Simulation summary

Q: What does r2SCAN+rVV10 give for CuGa₂Se₄O₁₂ (No. 14)?
A: The layer thickness between outermost nuclei is 5.48 Å, the layer spacing in the crystal is 7.57 Å and the shortest contact between layers is 2.90 Å.

Q: What does r2SCAN+rVV10 with HSE06 band edges give for a P vacancy (V_P) in GeAs2-type silicon diphosphide (4g (0.17, 0.3, 0)) (remark: further charges may be stable)?
A: The transition level above valence band (+1/0) is 0.55 eV, the transition level below conduction band (+1/0) is 1.33 eV, the transition level above valence band (0/-1) is 1.12 eV and the transition level below conduction band (0/-1) is 0.75 eV.

Task: estimate the r2SCAN with HSE06 band edges result for a Nd dopant on a K site (Nd_K) in rock salt potassium hydride.
Answer: unpaired electrons outside 4f shells (charge +2) 0.00, unpaired electrons outside 4f shells (charge +1) 1, unpaired electrons outside 4f shells (charge 0) 2 and unpaired electrons outside 4f shells (charge -1) 3

Task: estimate the r2SCAN+rVV10 result for the (100) surface of CsI4 (P21/c) (ending in half a plane of I over half a plane of I and I).
Answer: tensile surface stress averaged over directions 0.1 N/m

Q: What does r2SCAN with HSE06 band edges give for a Cr dopant on a Mg site (Cr_Mg) in magnesium selenate (MgSeO₄) (No. 63)?
A: The emission width at 300 K (hole capture at charge 0) is 0.72 eV.

Task: estimate the HSE06 result for a random alloy of Sr0.5Ca1.5CuO3 (Immm).
Answer: computed band gap 3.2 eV

Task: estimate the HSE06 result for the O–vacancy complex (O_As–V_Ga) in gallium(III) arsenide (GaAs) (remark: v_Ga can rearrange into a lower defect).
Answer: binding energy (positive if they attract) (O_As(+1) + v_Ga(-1) → O_As–v_Ga(0)) 1.59 eV, binding energy (positive if they attract) (O_As(+1) + v_Ga(-2) → O_As–v_Ga(-1)) 1.78 eV and binding energy (positive if they attract) (O_As(+1) + v_Ga(-3) → O_As–v_Ga(-2)) 2.01 eV

Q: What does HSE06 give for Li on Sr's site in Sr2(NO3)(OH)3 (P-62m) (remark: further charges may be stable)?
A: The transition level above valence band (0/-1) is 0.95 eV and the transition level below conduction band (0/-1) is 3.79 eV.